Compound & Case & Theory & Remark & Result \\
\hline
C-doped SiGe (F-43m, 8.7×10²⁰ cm⁻³, 3.7% of Ge sites substituted) & chemically ordered alloy, periodic neutral impurities, r2SCAN lattice of the undoped host, spin-orbit coupling neglected & LAK on r2SCAN geometries & not checked against measurements & number of free carriers per dopant in the host's bands 0.00 \\
uncovered Cu(111) compared with a SiOCH surrogate, methylated amorphous SiO$_2$ carrying 2.8 Si-bound CH$_3$ and 1.4 OH per nm² & initial uptake of AlCl3 with no inhibitor, P$_{prec}$ = 10 Pa & transition-state theory on rev-vdW-DF2//r2SCAN+rVV10 (no better than guessing on published processes) & this method missed its lab check on sticking probabilities; first steps on ideal surfaces, not a film's selectivity; one patch of a glass that a learned potential made; the limits are for a further step that takes 1 s or no time; the slab may have a lower form; this approach missed its lab check on selectivity; uptake on Cu(111) may be too high & lower limit of log10 of the uptake rate on Cu(111) over that on SiOCH (150 °C) -3.7; lower limit of log10 of the uptake rate on Cu(111) over that on SiOCH (250 °C) -6.0; lower limit of log10 of the uptake rate on Cu(111) over that on SiOCH (350 °C) -7.4; upper limit of log10 of the uptake rate on Cu(111) over that on SiOCH (150 °C) 0.0; upper limit of log10 of the uptake rate on Cu(111) over that on SiOCH (250 °C) 0.0; upper limit of log10 of the uptake rate on Cu(111) over that on SiOCH (350 °C) 0.2 \\